Simulation summary

Formula; Space group; Case; Method; Energy of formation [eV per atom]; measured
CaGaNi; P63/mmc, #194; -; DFT-r2SCAN; -0.36; -
Ca6MnN5; P63/mcm, #193; -; DFT-r2SCAN; -1.03; -
CN2Sr; P63/mmc, #194; -; DFT-r2SCAN; -0.98; CN2Sr (phase not stated): formation enthalpy -0.786 eV/atom (298 K)
Ra8SnO6; I4/mmm; -; DFT-r2SCAN; -2.12; -
Sc4AsS4; I4/m; -; DFT-r2SCAN; -2.01; -
Mn4Pt5; I4/mmm, #139; -; DFT (LDA); -0.20; -
MnFe5Si4; Cmcm; -; DFT-r2SCAN; -0.19; -
BaTi8NbGa26AlO5; I4mm; -; DFT-r2SCAN; -0.85; -
Cs2PdTe2; Pmmn; -; r2SCAN+rVV10; -0.99; -
Ba2MgPt2Zn; P-4m2, #115; -; DFT-r2SCAN; -0.72; -
Ru8Sc3Sn2Ta3; Pm-3m, #221; -; r2SCAN+rVV10; -0.63; -
CaFeTeO6; P312; -; r2SCAN+U; -1.82; -
AcTiO3; I4/mcm; no spin; DFT-r2SCAN; -3.52; -
Ba2CoN3Na; P21/m, #11; -; DFT-r2SCAN; -0.43; -
Co6Ga2N; I4/mmm, #139; -; DFT-r2SCAN; -0.05; -
Sc2Te3; C2/m, #12; no spin; r2SCAN+rVV10; -1.40; -